r2SCAN gives TaVW3 (Cmcm, orthorhombic) a bulk modulus B_0 of 269 GPa. r2SCAN+U predicts that AlTiO3 (P1, triclinic) has a bulk modulus B_0 of 226 GPa. r2SCAN gives RbCd(NO2)3 (R3, rhombohedral) a bulk modulus B_0 of 36 GPa. r2SCAN gives La2Cu4AlSi3 (P-4m2) a bulk modulus B_0 of 108 GPa. r2SCAN gives LaRhGe (P21/c) a bulk modulus B_0 of 80 GPa. r2SCAN+rVV10 gives CaAl2Si2-type BaMg2As2 a bulk modulus B_0 of 51 GPa. r2SCAN+rVV10 predicts that Ba8Rh2F (C2/m, monoclinic) has a bulk modulus B_0 of 10 GPa. r2SCAN+rVV10 gives Sr3AuN (Pm-3m, cubic) a bulk modulus B_0 of 47 GPa. r2SCAN gives Zr4Ni2N (Fd-3m, cubic) a bulk modulus B_0 of 155 GPa. r2SCAN+rVV10 predicts that In2Te2S (Imm2) has a bulk modulus B_0 of 25 GPa. r2SCAN gives La2Rh2Cu (Immm, orthorhombic) a bulk modulus B_0 of 94 GPa. r2SCAN gives PdCuAg4 (C2/m, monoclinic) a bulk modulus B_0 of 122 GPa. r2SCAN predicts that CrRh5Pt2 (I4/mmm, tetragonal) has a bulk modulus B_0 of 253 GPa. r2SCAN gives SrNiGeSi2 (I4mm, tetragonal) a bulk modulus B_0 of 90 GPa. r2SCAN gives PdCu9Au2 (P4/mmm, tetragonal) a bulk modulus B_0 of 165 GPa. r2SCAN predicts that Au8Ga (Immm, orthorhombic) has a bulk modulus B_0 of 146 GPa.